{"formula": "C dangling bond (backed by three Si, a C adatom on the hollow site) with added H near the interface of SiO2 on the polar faces of 4H-SiC (model 3)", "case": "in a-SiO2 0.4 Å from interface 1, the Si-face 4H-SiC(0001)/a-SiO2 interface", "xc": "hybrid DFT (HSE06)", "remark": "one site in one model; shallow levels aren't counted; a lower structure may be missing", "stable charge across the gap of 4H-SiC [e]": 0.00}